Simulation summary

CO2-III, P = 2 GPa; HSE06+D3 (remark: doubtful: two programs disagree under rVV10); relative volume change -15.09 %
Ca2V2Ni11Pd (I4/mmm), at 6 GPa; DFT (r2SCAN); relative volume change -3.676 %
Bi2Si3O9 (P63/m), P = 6 GPa; DFT (r2SCAN); relative volume change -7.261 %
ordered Ge0.875Si0.125C (R3m), P = 0.5 GPa; r²SCAN+rVV10; relative volume change -0.511 %
Ni2In-type SrF2 (P63/mmc), P = 12 GPa; hybrid DFT (HSE06); relative volume change -12.94 %
ScGe2SbTe5 (P3m1), P = 1 GPa; r²SCAN+rVV10; relative volume change -2.191 %
ordered In0.125Ga0.875Se0.875S0.125 (P3m1), P = 1.5 GPa; r²SCAN+D3(BJ); relative volume change -4.262 %
MoCo2Pt (I4/mmm), P = 7.5 GPa; DFT (PBEsol); relative volume change -2.655 %
Sc5PSe4 (I4/m), at 4 GPa; DFT (r2SCAN); relative volume change -4.205 %
ordered Hf0.75Zr0.25O2 (R-3m), P = 5 GPa; DFT (r2SCAN); relative volume change -1.751 %
TiCoGe (P-62m), P = 10 GPa; DFT (r2SCAN); relative volume change -4.921 %
KCdCO3F (P-6m2), P = 6 GPa; DFT (r2SCAN); relative volume change -6.890 %